{"formula": "O-terminated TiN(111) with 1 ML O on the sites of the next N layer and H on 1/3 of the O atoms", "case": "RuO4 adsorbed, 0.93 nm² cell", "xc": "transition-state theory on r2SCAN+rVV10", "remark": "not checked against measurements; includes a rearrangement of the surface", "activation energy for molecular desorption from the Arrhenius equation at 250 °C [eV]": 3.45, "log10(A_des / s⁻¹) for molecular desorption at 250 °C": 16.3, "log10[k_des,mol (s⁻¹)] at 150 °C": -24.8, "log10[k_des,mol (s⁻¹)] at 250 °C": -16.9, "log10[k_des,mol (s⁻¹)] at 350 °C": -11.6, "log10[k_des,mol (s⁻¹)] at 450 °C": -7.8}
{"formula": "dried a-SiO2 with strained, exposed Si sites and 1.4 free OH/nm²", "case": "(dimethylamino)trimethylsilane adsorbed, 1.45 nm² cell", "xc": "transition-state theory on r2SCAN+rVV10", "remark": "not checked against measurements; one patch of a glass that a learned potential made; the slab has a lower form", "activation energy for molecular desorption from the Arrhenius equation at 250 °C [eV]": 1.70, "log10(A_des / s⁻¹) for molecular desorption at 250 °C": 19.9, "log10[k_des,mol (s⁻¹)] at 150 °C": -0.4, "log10[k_des,mol (s⁻¹)] at 250 °C": 3.5, "log10[k_des,mol (s⁻¹)] at 350 °C": 6.1, "log10[k_des,mol (s⁻¹)] at 450 °C": 8.0}
{"formula": "hydroxylated monoclinic ZrO2(-111), with 4.5 bridging OH per nm²", "case": "tetrakis(dimethylamido)zirconium adsorbed on a full inhibitor layer of (dimethylamino)trimethylsilane (bound by SiMe3(NMe2) + H* → SiC3H9* + C2H7N; 3.0 per nm²), less one molecule per cell,, 1.33 nm² cell", "xc": "transition-state theory on r2SCAN+rVV10", "remark": "not checked against measurements; with estimated vibrations", "activation energy for molecular desorption from the Arrhenius equation at 250 °C [eV]": 1.13, "log10(A_des / s⁻¹) for molecular desorption at 250 °C": 23.2, "log10[k_des,mol (s⁻¹)] at 150 °C": 9.8, "log10[k_des,mol (s⁻¹)] at 250 °C": 12.3}
{"formula": "amorphous Si3N4 surface with 4.3 NH2 nm⁻² and 4.3 NH nm⁻²", "case": "MoCl5 adsorbed on a full inhibitor layer of HCOOH (bound by HCOOH + NH2* → CHO2* + NH3; 4.3 per nm²), less one molecule per cell,, 1.16 nm² cell", "xc": "transition-state theory on rev-vdW-DF2//r2SCAN+rVV10", "remark": "not checked against measurements; one patch of a glass that a learned potential made; the slab has a lower form; with estimated vibrations", "activation energy for molecular desorption from the Arrhenius equation at 400 °C [eV]": 1.12, "log10[k_des,mol (s⁻¹)] at 250 °C": 6.8, "log10[k_des,mol (s⁻¹)] at 400 °C": 9.2, "log10[k_des,mol (s⁻¹)] at 550 °C": 10.7}
{"formula": "clean Ru(0001)", "case": "benzenethiol adsorbed, 1.01 nm² cell", "xc": "transition-state theory on optB88-vdW//r2SCAN+rVV10", "remark": "not checked against measurements", "activation energy for molecular desorption from the Arrhenius equation at 250 °C [eV]": 2.79, "log10[k_des,mol (s⁻¹)] at 150 °C": -13.8, "log10[k_des,mol (s⁻¹)] at 250 °C": -7.4, "log10[k_des,mol (s⁻¹)] at 350 °C": -3.1, "log10[k_des,mol (s⁻¹)] at 450 °C": 0.0}
{"formula": "amorphous Al2O3 with 7.2 OH per nm²", "case": "trimethylindium adsorbed, 1.11 nm² cell", "xc": "transition-state theory on ωB97M-V//r2SCAN+rVV10", "remark": "not checked against measurements; includes a surface proton's move; one patch of a glass that a learned potential made; the slab has a lower form", "activation energy for molecular desorption from the Arrhenius equation at 250 °C [eV]": 1.23, "log10[k_des,mol (s⁻¹)] at 150 °C": 3.4, "log10[k_des,mol (s⁻¹)] at 250 °C": 6.2, "log10[k_des,mol (s⁻¹)] at 350 °C": 8.1, "log10[k_des,mol (s⁻¹)] at 450 °C": 9.4}
{"formula": "clean Mo(110)", "case": "MoO2Cl2 adsorbed on a full inhibitor layer of methoxytrimethylsilane (bound by SiMe3(OMe) → SiC4H11O* + ½ H2; 2.6 per nm²), 1.54 nm² cell", "xc": "transition-state theory on rev-vdW-DF2//r2SCAN+rVV10", "remark": "not checked against measurements; with estimated vibrations", "activation energy for molecular desorption from the Arrhenius equation at 400 °C [eV]": 3.97, "log10[k_des,mol (s⁻¹)] at 250 °C": -20.2, "log10[k_des,mol (s⁻¹)] at 400 °C": -11.6, "log10[k_des,mol (s⁻¹)] at 550 °C": -6.2}
{"formula": "clean W(110)", "case": "WCl5 adsorbed on a full inhibitor layer of aniline (bound by aniline → C6H6N* + ½ H2; 2.0 per nm²), 1.48 nm² cell", "xc": "transition-state theory on optB88-vdW//r2SCAN+rVV10", "remark": "not checked against measurements; the inhibitors move aside, over an unknown barrier; with estimated vibrations", "activation energy for molecular desorption from the Arrhenius equation at 400 °C [eV]": 3.84, "log10[k_des,mol (s⁻¹)] at 250 °C": -19.5, "log10[k_des,mol (s⁻¹)] at 400 °C": -11.2, "log10[k_des,mol (s⁻¹)] at 550 °C": -6.0}
{"formula": "amorphous HfO2 with 6.7 OH per nm²", "case": "methoxo(methyl)bis(methylcyclopentadienyl)hafnium adsorbed on a full inhibitor layer of butylphosphonic acid (bound by BuPO3H2 + OH* → PC4H10O3* + H2O; 3.3 per nm²), less one molecule per cell,, 1.19 nm² cell", "xc": "transition-state theory on r2SCAN+rVV10", "remark": "not checked against measurements; one patch of a glass that a learned potential made; with estimated vibrations", "activation energy for molecular desorption from the Arrhenius equation at 250 °C [eV]": 1.15, "log10(A_des / s⁻¹) for molecular desorption at 250 °C": 18.8, "log10[k_des,mol (s⁻¹)] at 150 °C": 5.0, "log10[k_des,mol (s⁻¹)] at 250 °C": 7.7, "log10[k_des,mol (s⁻¹)] at 350 °C": 9.4}
{"formula": "clean Cu(111)", "case": "(dimethylamino)dimethyl(octyl)silane adsorbed, 1.48 nm² cell", "xc": "transition-state theory on r2SCAN+rVV10", "remark": "crowded by its periodic images", "activation energy for molecular desorption from the Arrhenius equation at 250 °C [eV]": 1.81, "log10(A_des / s⁻¹) for molecular desorption at 250 °C": 20.7, "log10[k_des,mol (s⁻¹)] at 150 °C": -1.0, "log10[k_des,mol (s⁻¹)] at 250 °C": 3.2, "log10[k_des,mol (s⁻¹)] at 350 °C": 6.0, "log10[k_des,mol (s⁻¹)] at 450 °C": 8.0}
{"formula": "OH-terminated amorphous Ta2O5 (4.7 OH nm⁻²)", "case": "bis(ethylcyclopentadienyl)ruthenium adsorbed on a full inhibitor layer of aniline (bound by aniline + OH* → C6H6N* + H2O; 3.9 per nm²), less one molecule per cell,, 1.27 nm² cell", "xc": "transition-state theory on optB88-vdW//r2SCAN+rVV10", "remark": "not checked against measurements; crowded by its periodic images; one patch of a glass that a learned potential made; the slab has a lower form; with estimated vibrations", "activation energy for molecular desorption from the Arrhenius equation at 250 °C [eV]": 0.83, "log10[k_des,mol (s⁻¹)] at 150 °C": 8.4, "log10[k_des,mol (s⁻¹)] at 250 °C": 10.3, "log10[k_des,mol (s⁻¹)] at 350 °C": 11.5}
{"formula": "native oxide of molybdenum, modeled as amorphous MoO3 with 4.1 OH per nm²", "case": "MoCl5 adsorbed on a full inhibitor layer of butanethiol (bound by BuSH + OH* → C4H9S* + H2O; 4.1 per nm²), 1.46 nm² cell", "xc": "transition-state theory on rev-vdW-DF2//r2SCAN+rVV10", "remark": "not checked against measurements; one patch of a glass that a learned potential made; with estimated vibrations", "activation energy for molecular desorption from the Arrhenius equation at 400 °C [eV]": 0.55, "log10[k_des,mol (s⁻¹)] at 250 °C": 11.2, "log10[k_des,mol (s⁻¹)] at 400 °C": 12.4, "log10[k_des,mol (s⁻¹)] at 550 °C": 13.2}